Computed values

- BaSrAuP (F-43m): WC mean electron mass 0.14 electron masses